First-principles data

Q: What does HSE06 give for Al on Si's site next to B on Si's site in alpha-quartz SiO2 (P3221) (charge -1, spin 1/2, about C1 symmetry, nucleus: O with 1 B at 1.53 Å and 1 Al at 1.84 Å, with the most spin) (remark: HSE06, which gave the structure, may spread the hole too far)?
A: The p contribution to the site's PAW-sphere spin magnetisation is 0.679 electrons.

Q: What does HSE06 give for Cu on Hf's site in monoclinic HfO2 (P21/c) (charge -1, spin 1, about C1 symmetry, nucleus: O with 1 Cu at 2.12 Å and 3 Hf at 2.13 to 2.23 Å, 2.12 Å from the atom with the most spin) (remark: the ground state is unsure)?
A: The p contribution to the site's PAW-sphere spin magnetisation is 0.082 electrons.